{"compound": "trigonal Rb₃Ta₃V₂O₁₄", "space_group": "P31m", "method": "r2SCAN meta-GGA", "density [g/cm³]": 6.01, "energy above competing phases [meV/atom]": -3, "cohesive energy [eV/atom]": 6.23}
{"compound": "monoclinic ordered K₀.₅Na₀.₅IO₃", "space_group": "P2₁/c", "method": "r2SCAN meta-GGA", "density [g/cm³]": 4.03, "energy above competing phases [meV/atom]": 23, "cohesive energy [eV/atom]": 3.10}
{"compound": "monoclinic LuTiO₃Br", "space_group": "C2/m", "method": "optB86b-vdW", "density [g/cm³]": 6.41}
{"compound": "CsSbS2", "space_group": "C2/c", "method": "r2SCAN+rVV10", "density [g/cm³]": 3.73, "energy above competing phases [meV/atom]": 27, "cohesive energy [eV/atom]": 3.30}
{"compound": "monoclinic PdTeS", "space_group": "Cc", "method": "r2SCAN+rVV10", "density [g/cm³]": 6.88, "energy above competing phases [meV/atom]": 29, "cohesive energy [eV/atom]": 3.66}
{"compound": "ThMoB2", "space_group": "Pnma", "method": "DFT (PBE)", "density [g/cm³]": 10.18, "energy above competing phases [meV/atom]": 98, "cohesive energy [eV/atom]": 6.64, "states at Fermi level [per eV per atom]": 0.45}
{"compound": "tetragonal Mg₂Pt", "space_group": "P4/mmm", "method": "r2SCAN meta-GGA", "density [g/cm³]": 6.72, "cohesive energy [eV/atom]": 3.72, "states at Fermi level [per eV per atom]": 0.303}
{"compound": "SnF2", "space_group": "Pbcn", "method": "r2SCAN+rVV10", "density [g/cm³]": 5.28, "cohesive energy [eV/atom]": 4.19, "lab value": "SnF2 (C2/c): cohesive energy 3.81 eV per atom (heats of formation); SnF2 (monoclinic, C2/c): density 4.85 g/cm³"}
{"compound": "tetragonal gallium vanadate", "space_group": "I4₁md", "method": "r2SCAN meta-GGA", "density [g/cm³]": 5.20, "energy above competing phases [meV/atom]": 105, "cohesive energy [eV/atom]": 5.37}
{"compound": "chalcopyrite cadmium germanium arsenide", "method": "r2SCAN+D4", "density [g/cm³]": 5.57, "energy above competing phases [meV/atom]": -18, "lab value": "density 5.614 g/cm³ (tetragonal, single crystal)"}
{"compound": "cubic B₆Bi", "space_group": "Pm3̄m", "method": "r2SCAN meta-GGA", "density [g/cm³]": 6.09, "energy above competing phases [meV/atom]": 370, "cohesive energy [eV/atom]": 5.24, "states at Fermi level [per eV per atom]": 0.28}
{"compound": "tetragonal PbAlI₅", "space_group": "P4/n", "method": "r2SCAN+rVV10", "density [g/cm³]": 4.91, "energy above competing phases [meV/atom]": 28, "cohesive energy [eV/atom]": 2.73}